Simulation summary

Q: What does r2SCAN on HSE06 geometries give for boron replacing silicon next to nitrogen replacing oxygen (B_{Si}–N_{O}) in alpha-quartz SiO2 (P3_221, trigonal) (charge -1, spin 1/2, about C1 symmetry, nucleus: O with 2 Si at 1.60 to 1.63 Å, 2.73 Å from the atom with the most spin, the lower in isotropic coupling's size of 2 such)?
A: The ¹⁷O quadrupole coupling constant is -5.27 MHz and the local spin population from Voronoi analysis is 0.005 electrons.

Task: estimate the ωB97M-V//ωB97X-D3(BJ) result for the gas-phase DEA reaction GeClBr3 + e⁻ → GeClBr2⁻ + Br (remark: not checked against measurements).
Answer: thermochemical threshold at 0 K -0.86 eV